Formula  Space group  Case  Method  Remark  Result
C5H5 adsorbed on Rh(100)  -  lateral cell area: 1.16 nm²  rev-vdW-DF2  not checked against measurements  average formation energy per adsorbate at a coverage of 0.9 nm⁻², relative to gas-phase CH4 and H2 3.15 eV; average formation energy per adsorbate at a coverage of 1.7 nm⁻², relative to gas-phase CH4 and H2 3.20 eV; average formation energy per adsorbate at a coverage of 2.6 nm⁻², relative to gas-phase CH4 and H2 3.33 eV; average formation energy per adsorbate at a coverage of 3.4 nm⁻², relative to gas-phase CH4 and H2 3.39 eV
an extra Y atom in amorphous Ta2O5  -  Fermi level at mid-gap  PBEsol on r2SCAN geometries  not checked against measurements; a learned potential made the glass  q of the most stable charge state 3 e
HfO2  Pca21  F on O's site next to Sc on Hf's site, charge -1, spin 1/2, on the O site with 3 Hf at a mean 2.10 Å, about C1 symmetry, nucleus: Sc with 6 O at 2.11 to 2.36 Å and 1 F at 2.14 Å, part of the defect, 3.89 Å from the atom with the most spin  HSE06  transition-metal guests' couplings missed their lab check; this charge is never the stable one; the electron may be partly the host's own  isotropic component of the ⁴⁵Sc hyperfine interaction -2.40 MHz; ⁴⁵Sc dipolar hyperfine coupling constant T (A_∥ = a_iso + 2T) -0.62 MHz
AuAl2  Fm-3m  S trapped at a vacancy of Au, S next to 8 Al  RPBE on rescaled r2SCAN geometries  not checked against measurements; the lowest interstitial has a host atom off its site, which may take a high barrier to reach; in the undisturbed crystal it would dissolve less, bind to vacancies more strongly and perhaps move faster  E_b of interstitial S to the vacancy (no ZPE, E_b > 0 for attraction) 2.77 eV; S–vacancy binding energy (relative to interstitial S, positive for attraction, with r2SCAN ZPE correction) 2.79 eV
CH3CH(CH3)OH* → CH3C(CH3)OH* + H* on Ir(111) precovered with 7.8 Cl/nm²  -  lateral cell area: 1.03 nm²  harmonic transition-state theory on r2SCAN+rVV10//rev-vdW-DF2  the same calculation in rev-vdW-DF2 missed its lab check on clean surfaces' barriers; the layer rearranges into a higher form than its reference, and a lower one may exist; the barrier may be too high, as the path starts above the reactants' lowest state; the search may have missed a lower arrangement of the layer; the barrier may be too low, as DFT didn't follow the whole path; may be too fast, as any rise to the separated fragments isn't counted  log10 of the forward rate coefficient in s⁻¹ at 200 °C 6.2; log10 of the forward rate coefficient in s⁻¹ at 300 °C 7.4; log10 of the forward rate coefficient in s⁻¹ at 400 °C 8.3
HfSiO4  I41/amd  P on Si's site next to Si on Hf's site, charge -1, C1 symmetry, local vibrational mode: the only one, mainly a stretch of O-P  r²SCAN  may lie within the host's longitudinal optical band  fractional contribution to the kinetic energy of the mode from one oxygen atom located 1.50 Å from the defect phosphorus 0.41; fraction of the mode's kinetic energy localized on the defect's P atom 0.36; fractional contribution to the kinetic energy of the mode from one oxygen atom located 1.55 Å from the defect phosphorus 0.04; fractional contribution to the kinetic energy of the mode from one oxygen atom located 1.56 Å from the defect phosphorus 0.04; angle of the mode eigenvector to the crystallographic c axis at the defect's phosphorus atom 27 deg
indium gallium oxide (amorphous, 1 In per 5 Ga)  -  H atom (neighbours Ga at 1.53 Å (which has 3 O), In at 2.19 Å (5 O); nearest O at 2.43 and 2.66 Å) at interstitial H (charge -1; as H on metal; nearest metals Ga at 1.5 Å, In at 2.2 Å, Ga at 2.7 Å, Ga at 3.1 Å and Ga at 3.2 Å)  r²SCAN  such values missed their lab check, which had only other elements; a learned potential made the glass; usually not the lowest form at this charge  ²H C_Q 0.093 MHz; EFG tensor asymmetry 0.18
low-density amorphous SiO2  -  one NO molecule, bottleneck geometry for a single cell: centre to nearest atom of the empty glass 3.44 Å, shortest guest–glass separation O···O 3.07 Å  r2SCAN+rVV10  not checked against measurements; the glass is a bond-switching model; the search can miss sites where the gas takes an electron or reacts; what the saddle joins is unconfirmed; the top is approximate, as no saddle converged  activation energy for permeation, from the gas phase to the top of the easiest path through the glass -0.18 eV; E_a for diffusion (highest transition state on the easiest route through the glass vs. the most stable site) 0.16 eV; ZPE-corrected minus uncorrected permeation barrier 0.01 eV
H atom transfer from adsorbed PH2 to the Al-terminated Ni2Al3(10-11) surface, leaving PH*  -  -  r2SCAN+rVV10//rev-vdW-DF2  the same calculation in rev-vdW-DF2 missed its lab check  E_a from the adsorbed reactant 0.99 eV
Ga at an Ti site in a-TiN  -  averaged over the different sites  r²SCAN  not checked against measurements; a learned potential made the glass; sites were chosen for an easy hop of the host's atom  vacancy binding energy, E_b, with a neighbouring Ti vacancy (positive if attractive) 0.18 eV; vacancy exchange barrier with a neighboring Ti vacancy 0.34 eV; ΔE_a vs Ti self-diffusion, vacancy hop (barrier difference − binding) -1.17 eV
HZO  P21, no. 4  Zr-site Ag, ordered alloy  r²SCAN  the spin is unsure  unpaired-spin count for q = +1 0.0; unpaired-spin count for q = 0 1; unpaired-spin count for q = -1 0.0; unpaired-spin count for q = -2 1; unpaired-spin count for q = -3 0.0; Ag site-projected magnetic moment inside the PAW augmentation sphere, defect charge 0 0.20 Bohr magnetons
(2×1) Si(001) with H termination everywhere else  -  band of the antisymmetric Si-H stretch of SiH2 bonded to Cl and Sn (one mode per cell) at the reacting site after the step SiH2Cl2(g) → SiH2Cl* + Cl* (at the two atoms of one dimer (bare Si and bare Sn)), A_cell = 2.4 nm²  GGA-PBEsol  not checked against measurements; the product may have lower forms  infrared intensity I_⊥ (per cell, field perpendicular to the surface plane) 3.8 km/mol
near-interface V_N plus O for SiO2 on Si3N4  -  distance from interface 1 into the amorphous Si3N4: 1.8 Å  HSE06  one site in one model; this method missed its lab check  +1/-1 trap level above the valence band edge of amorphous Si3N4 2.47 eV
gallium zinc oxide (amorphous, 5 Ga per 1 Zn)  -  Ga atom (bonded to 4 O; 3.88 Å from the defect) at an O vacancy holding one H (charge +1; as H on metal; the missing O was bonded to 2 Ga and 1 Zn; nearest metals Ga at 1.8 Å, Ga at 2.2 Å, Zn at 2.4 Å, Ga at 2.9 Å and Ga at 3.1 Å)  LAK on r2SCAN geometries  such values missed their lab check; a learned potential made the glass; the sign means little, as η is near 1  ⁷¹Ga quadrupolar coupling constant C_Q -10.5 MHz
Al(CH3)2Cl* dissociation into Al(CH3)2* and Cl* on Al-terminated Al3Ti(110) with 15.0 preadsorbed F atoms per nm²  -  lateral cell area: 1.4 nm²  optB88-vdW//rev-vdW-DF2  the same calculation in rev-vdW-DF2 missed its lab check on clean surfaces' barriers; the layer has a lower arrangement that the search missed; the surface itself rearranges; the layer rearranges into a higher form than its reference, and a lower one may exist; may include a further rebuilding of the surface; any barrier to entering the layer is left out; only an estimate, as no saddle converged  E_a,app (from the gas-phase reactant) -1.33 eV
a single Ge adatom on Hf(0001)  -  -  GGA-PBEsol  the same calculation in r2SCAN+rVV10 missed its lab check on barriers  E_d (hopping, easiest direction) 0.211 eV